Calculated properties

At the RPBE level, Cu substituting Ni at the Σ3 (111)[1-10] symmetric tilt GB in Fm3̄m fluorite NiSi2 (A = 0.88 nm² per solute) (remark: not checked against measurements) shows an effect of solute on work of separation, per solute atom, Rice-Wang (positive = cohesion-enhancing, negative = embrittling), ground-state solute site on either fracture surface of 0.28 eV.